* Mg₃PdGa₃Si₂ (magnesium palladium gallium silicide) (P-62m): r2SCAN V_zz at the Mg nucleus -0.45 ×10²¹ V/m², η of the EFG at Mg 0.31, Mg quadrupolar coupling constant C_Q (absolute value) 2.17 MHz, highest Mg NQR frequency 0.640 MHz, V_zz at the Pd nucleus 4.98 ×10²¹ V/m², η of the EFG at Pd 0.00
* La₂CeSi₂ (lanthanum cerium silicide) (P4/mbm): r2SCAN V_zz at the La nucleus 15.1 ×10²¹ V/m², η of the EFG at La 0.15, La quadrupolar coupling constant C_Q (absolute value) 75.3 MHz, highest La NQR frequency 16.1 MHz, V_zz at the Si nucleus 2.34 ×10²¹ V/m², η of the EFG at Si 0.32
* Ti2Cr (I4/mmm): r2SCAN V_zz at the Ti nucleus 0.93 ×10²¹ V/m², η of the EFG at Ti 0.55, Ti quadrupolar coupling constant C_Q (absolute value) 5.53 MHz, highest Ti NQR frequency 1.15 MHz, V_zz at the Cr nucleus 0.36 ×10²¹ V/m², η of the EFG at Cr 0.08
* Y3AgAu2Zn2In (Amm2): r2SCAN V_zz at the In nucleus -8.50 ×10²¹ V/m², η of the EFG at In 0.13, In quadrupolar coupling constant C_Q (absolute value) 159 MHz, highest In NQR frequency 26.4 MHz
* LaTiSbO6 (P312): r2SCAN V_zz at the O nucleus 5.99 ×10²¹ V/m², η of the EFG at O 0.37, O quadrupolar coupling constant C_Q (absolute value) 3.71 MHz, highest O NQR frequency 1.08 MHz
* Hg₄Te₂SeS (I-42m): r2SCAN+rVV10 V_zz at the Te nucleus 8.01 ×10²¹ V/m², η of the EFG at Te 0.00, V_zz at the Se nucleus -7.24 ×10²¹ V/m², η of the EFG at Se 0.00, V_zz at the S nucleus -2.26 ×10²¹ V/m², η of the EFG at S 0.00
* Ca2Tc3O8 (C2/m): r2SCAN V_zz at the Ca nucleus -3.58 ×10²¹ V/m², η of the EFG at Ca 0.55, Ca quadrupolar coupling constant C_Q (absolute value) 3.53 MHz, highest Ca NQR frequency 0.732 MHz
* Ti₃Mn₄Si₄ (titanium manganese silicide) (Immm): r2SCAN V_zz at the Mn nucleus 3.75 ×10²¹ V/m², η of the EFG at Mn 0.87, Mn quadrupolar coupling constant C_Q (absolute value) 30.0 MHz, highest Mn NQR frequency 8.09 MHz
* CeS₂I₂ (C2/m): r2SCAN+rVV10 V_zz at the Ce nucleus 2.07 ×10²¹ V/m², η of the EFG at Ce 0.80, V_zz at the I nucleus -12.9 ×10²¹ V/m², η of the EFG at I 0.66, I quadrupolar coupling constant C_Q (absolute value) 214 MHz, highest I NQR frequency 59.9 MHz
* Ta4CP2 (P-62m): r2SCAN V_zz at the C nucleus 0.23 ×10²¹ V/m², η of the EFG at C 0.97
* KOsP (potassium osmium phosphide) (P4/nmm): r2SCAN+rVV10 V_zz at the K nucleus -1.03 ×10²¹ V/m², η of the EFG at K 0.00, K quadrupolar coupling constant C_Q (absolute value) 1.50 MHz, highest K NQR frequency 0.748 MHz, V_zz at the P nucleus -2.63 ×10²¹ V/m², η of the EFG at P 0.00
* BiAuO3 (Cmcm): r2SCAN V_zz at the Bi nucleus 20.9 ×10²¹ V/m², η of the EFG at Bi 0.10, Bi quadrupolar coupling constant C_Q (absolute value) 213 MHz, highest Bi NQR frequency 35.4 MHz
* AlH4 (P-31m): r2SCAN+rVV10 V_zz at the Al nucleus 0.42 ×10²¹ V/m², η of the EFG at Al 0.00, Al quadrupolar coupling constant C_Q (absolute value) 1.48 MHz, highest Al NQR frequency 0.443 MHz
* AgAlSe₂ (silver aluminum selenide) (R-3m): r2SCAN V_zz at the Ag nucleus -19.5 ×10²¹ V/m², η of the EFG at Ag 0.00, V_zz at the Al nucleus 0.093 ×10²¹ V/m², η of the EFG at Al 0.00, Al quadrupolar coupling constant C_Q (absolute value) 0.328 MHz, highest Al NQR frequency 0.098 MHz
* ordered ScMg₀.₅Zn₀.₅ (P4/mmm): r2SCAN V_zz at the Sc nucleus 0.23 ×10²¹ V/m², η of the EFG at Sc 0.00, Sc quadrupolar coupling constant C_Q (absolute value) 1.20 MHz, highest Sc NQR frequency 0.257 MHz, V_zz at the Mg nucleus -0.11 ×10²¹ V/m², η of the EFG at Mg 0.00
* K3YNp2Te6 (C2/m): r2SCAN+rVV10 V_zz at the Y nucleus -0.23 ×10²¹ V/m², η of the EFG at Y 0.38